Calculated properties

| Compound | Space group | System | experiment | Functional | Remark | Result |
|---|---|---|---|---|---|---|
| FeNiB$_{2}$ | I-4m2 | - | - | DFT-PBE | - | density of states N(E) averaged over approximately E$_{F}$ ± 0.2 eV 0.593 states/eV per atom; spin polarization P close to the Fermi level -36.73 %; maximum atom-resolved spin moment 1.099 μ_B |
| In$_{5}$PAs$_{4}$ | Cm | neutral Cu interstitial, 30-atom supercell, elemental reference states | - | DFT-r2SCAN | doubtful: the cell, or its vacuum, may be too small for this result | ΔE$_{f}$ 1.74 eV |
| Y$_{2}$PCl$_{3}$ | P4/mmm | - | - | DFT-PBEsol | - | formation enthalpy -1.81 eV atom⁻¹ |
| Mg2CdZnO4 | R3m | Cu substituting for Zn, 1 in 4 | - | DFT-PBE | - | net magnetic moment of the simulation cell (spin only) 0.998 μ_B; maximum atom-resolved spin moment 0.576 μ_B |
| (010) Ti$_{3}$Cu$_{2}$Al surface | Pmmn | slab thickness = 16.7 Å | - | DFT-r2SCAN | - | density of states N(E) averaged over approximately E$_{F}$ ± 0.2 eV 0.679 states/eV per atom |
| GaTeCl | Pnnm | ultrathin sheet, 2 monolayers | - | r2SCAN+D3(BJ)-ATM | - | E$_{vac}$ − E$_{CBM}$ 4.19 eV |
| Li$_{2}$SO | P6$_{3}$mc | - | - | MACE-MPA-0 (machine-learned potential) | doubtful: the cell and its end members may not have kept one structure | ΔE$_{mix}$ vs. P63/mmc LiO and P63/mmc LiS -1.819 meV atom⁻¹ |
| Sn3SiGe2 | Imm2 | - | - | DFT-PBEsol | - | density of states N(E) averaged over approximately E$_{F}$ ± 0.4 eV 0.131 states/eV per atom |
| Sn3SiGe4 | P-43m | Sb substituting for Sn, 1 in 12 | - | PBE+D3(BJ) | doubtful | density of states N(E) averaged over approximately E$_{F}$ ± 0.4 eV 0.141 states/eV per atom |
| Ti4Co4SbAs3 | P-43m | Sc substituting for Ti (site 1 of 2), 1 in 8 | - | DFT-r2SCAN | - | a 5.670 Å; avg. dopant–NN distance (4 neighbors) 2.544 Å; change in average atomic volume 1.445 % |
| (0001) 4H-germanium surface | - | H-passivated thin film, t = 13.1 Å | - | DFT (LDA) | - | ionisation energy 4.47 eV |
| TaAs | I41md | (110) surface, 6.1 Å film | - | DFT-HSE06 | - | ionisation energy 4.21 eV |
| antifluorite diberyllium boride | - | - | formation enthalpy -16.7 kcal/mol (298 K) | DFT-PBEsol | - | formation enthalpy 0.05 eV atom⁻¹ |
| YScAl4N6 | Cm | neutral Li interstitial, 36-atom cell, from the pure elements | - | SevenNet-0 (machine-learned potential) | - | ΔE$_{f}$ 1.31 eV |
| GeTe | - | (11-20) film, about 10 Å thick | - | DFT (LDA) | - | calculated smallest direct gap 0.661 eV |
| SnSSe | C2/m | sheet, 2 layers | - | DFT-HSE06 | - | calculated smallest direct gap 1.565 eV |
| NbBi | I4$_{1}$md | - | - | SevenNet-0 (machine-learned potential) | - | volume per atom 24.1 Å³/atom |
| MnIrB$_{4}$ | Pmm2 | - | - | DFT-PBE | - | formation enthalpy -0.26 eV atom⁻¹ |
| Sc$_{3}$Al$_{2}$N$_{5}$ | C2/m | neutral vacant Sc site (site 1 of 2), 30-atom supercell, elemental reference states | - | DFT-PBEsol | - | ΔE$_{f}$ 9.15 eV |
| CsLuS2 | R-3m | - | - | DFT-PBEsol | - | formation enthalpy -1.86 eV atom⁻¹ |
| Be$_{3}$Mn | Pm-3m | - | - | DFT (LDA) | - | net magnetization 0.19 μB per atom |
| zinc-blende SiGe | F-43m | - | - | DFT-PBEsol | - | volume per atom 21.4 Å³/atom |
| LuSH | P4/nmm | neutral vacant S site, 24-atom simulation cell | - | WC | doubtful | net magnetic moment of the simulation cell (spin only) 0.222 μ_B; maximum atom-resolved spin moment 0.035 μ_B |
| Ag2CoSn | P4/nmm | - | - | optB88-vdW | - | density of states N(E) averaged over approximately E$_{F}$ ± 0.2 eV 0.444 states/eV per atom |